{"formula": "As₂PdRb₅", "sg": "P6₃/mmc", "xc": "r²SCAN+rVV10", "mean Bader basin volume (Rb) [Å³]": 32.1, "mean Bader basin volume (Pd) [Å³]": 32.6, "mean Bader basin volume (As) [Å³]": 50.0}
{"formula": "Ac₃LaRb₄S₈", "sg": "R-3m", "xc": "r²SCAN+rVV10", "mean Bader basin volume (Rb) [Å³]": 29.0, "mean Bader basin volume (La) [Å³]": 22.0, "mean Bader basin volume (Ac) [Å³]": 25.2, "mean Bader basin volume (S) [Å³]": 37.2}
{"formula": "Cr6CN2", "sg": "P-31m", "xc": "r²SCAN", "states at the Fermi level [per eV per atom]": 0.37}
{"formula": "Tl2GaVCl6", "sg": "P-1", "xc": "r²SCAN+U+rVV10", "sizes of spin moments (with spin-orbit coupling, V) [μB]": 1.76}
{"formula": "Rb2PoI6", "sg": "I4/m", "xc": "r²SCAN + spin-orbit coupling", "valence spin splitting [meV]": 0.00, "valence spin splitting coefficient α [eV Å]": 0.00, "conduction spin splitting [meV]": 0.00, "conduction spin splitting coefficient α [eV Å]": 0.00}
{"formula": "NSbSr₃", "sg": "P6₃/mmc", "xc": "r²SCAN+rVV10", "bulk modulus [GPa]": 36}
{"formula": "C₁₅H₉N₃O₂", "sg": "P-1", "xc": "r²SCAN+rVV10", "electrons per atom (filled shells, C 2p)": 2.6, "band centre from the valence band top (filled shells, C 2p) [eV]": -5.09, "electrons per atom (filled shells, H 1s)": 0.7, "band centre from the valence band top (filled shells, H 1s) [eV]": -5.93, "electrons per atom (filled shells, O 2p)": 4.6, "band centre from the valence band top (filled shells, O 2p) [eV]": -3.62}
{"formula": "Sr4BiSbBr2", "sg": "P2/m", "xc": "r²SCAN+rVV10 shifted to the HSE06 gap", "calculated onset above band gap [eV]": 0.09, "onset of direct absorption at 10 per μm [eV]": 2.09, "direct absorption at 589 nm [per μm]": 11, "efficiency of an ideal solar cell 0.5 μm thick by direct absorption [%]": 29.4}